Computed values

Ge2Si (space group I-4m2, No. 119), +2% biaxial strain in the (110) plane, other dimensions held by Tersoff (force field) -> energy relative to the unstrained cell 10.05 meV/atom, mean in-plane stress, positive in tension 3.554 GPa
platinum palladium silicide (PtPdSi2) (space group Pmn21, No. 31), -2% biaxial strain in the (001) plane by SevenNet-0 (machine-learned potential) -> energy relative to the unstrained cell 4.725 meV/atom, mean in-plane stress, positive in tension -2.486 GPa
stannite CZTSe, +1.5% biaxial strain in the (100) plane by PBEsol -> energy relative to the unstrained cell 2.089 meV/atom, mean in-plane stress, positive in tension 1.014 GPa
GeSi4C4Sn (space group Imm2), +2% biaxial strain in the (001) plane, other dimensions held by LDA (remark: doubtful) -> energy relative to the unstrained cell 11.44 meV/atom
Zr3Cl4F2, isolated sheet, +1.5% uniaxial strain in its plane, at right angles to a shortest lattice vector by SevenNet-l3i5 (machine-learned potential) -> energy relative to the unstrained cell 1.308 meV/atom, uniaxial stress, positive in tension 0.924 N/m
cerium tin sulfide (Ce2SnS5) (space group Pbam, No. 55), +1% biaxial strain in the (100) plane by CHGNet 0.3.0 (machine-learned potential) (remark: doubtful: it relaxed to a cell whose proportions differ from the given one's by over 8%) -> energy relative to the unstrained cell 1.007 meV/atom, mean in-plane stress, positive in tension 0.719 GPa
WS2 (space group P63/mmc), +1.5% biaxial strain in the (0001) plane by LDA -> energy relative to the unstrained cell 7.109 meV/atom, mean in-plane stress, positive in tension 4.514 GPa
TaSiCSn (space group Pmm2, No. 25), -2.4% biaxial strain in the (001) plane by PET-OMat-S (machine-learned potential) -> energy relative to the unstrained cell 14.62 meV/atom, mean in-plane stress, positive in tension -5.879 GPa
Ti3NbCo12 intermetallic (space group Cmmm, No. 65), -0.75% biaxial strain in the (010) plane by PET-OMat-S (machine-learned potential) -> energy relative to the unstrained cell 1.585 meV/atom, mean in-plane stress, positive in tension -2.947 GPa
Cd7S5Se2 (space group R3m, No. 160), +2% uniaxial strain along [1-100], other dimensions held by Stillinger-Weber (force field) -> energy relative to the unstrained cell 3.521 meV/atom, uniaxial stress, positive in tension 2.190 GPa
LiIO3 (space group P63), +2% biaxial strain in the (0001) plane, other dimensions held by MACE-MPA-0+D3(BJ) (machine-learned potential) -> energy relative to the unstrained cell 4.157 meV/atom, mean in-plane stress, positive in tension 2.417 GPa
indium aluminum nitride (InAl2N3) (space group Cm, No. 8), +3% biaxial strain in the (010) plane, other dimensions held by PBEsol (remark: doubtful) -> energy relative to the unstrained cell 26.62 meV/atom